DFT results

- SrCa2LaNi (P4/mmm): SevenNet-l3i5 (machine-learned potential) compression modulus 30 GPa
- BaMgAu (P-6m2): PBEsol compression modulus 34 GPa
- Pt2AsP3 (P2_1): PET-OMAD-S (machine-learned potential) compression modulus 165 GPa
- LiSrP (P4/nmm): PBEsol compression modulus 47 GPa
- Pt2ZnAl (P4/mmm): PBEsol compression modulus 208 GPa
- SrCa3Sb8 (Cm): PBEsol compression modulus 36 GPa
- HfTaSi (P4/nmm): PET-OMat-S (machine-learned potential) compression modulus 159 GPa
- YHfPtPd (F-43m): vdW-DF2 compression modulus 113 GPa